Computed values

- Sr4N2HBr (R-3m): r²SCAN ΔE_f -1.14 eV/atom
- hexagonal Sc4GaN3 (scandium gallium nitride) (P63/mmc): r²SCAN electronic density of states at the Fermi level N(E_F) 0.23 per eV per atom
- Y3SbO7 (Cmcm): r²SCAN calculated energy gap 3.84 eV
- Sr3RhC4 (C2/m): r²SCAN unscreened Drude ħω_p 2.25 eV, smallest principal Drude plasma energy ħω_p 1.95 eV, lowest volume plasmon energy E_p 12.75 eV, total solar absorptance of an opaque surface 70 %, visible light transmittance of a 10 nm film 51 %, hyperbolic bandwidth 0.00 eV